Calculated properties

Compound; Case; Method; Remark; EB(Mo 3d5/2) (EF = 0, calibrated to one experimental line) [eV]; Mo 3d5/2 BE shift from the substrate signal [eV]
Mo(110), with half a layer of O in threefold hollows (2×1); "surface Mo atom (bonded to 2 O and 10 Mo, and to N of the adsorbate; 1.0 Å below the adsorbate-free surface's top heavy atom) beside intact adsorbed SiMe2(NMe2)2, coverage 0.89 per nm²"; PBEsol ΔSCF on r²SCAN+rVV10 geometries; its lab check passed, but had no case like this; 228.32; 0.42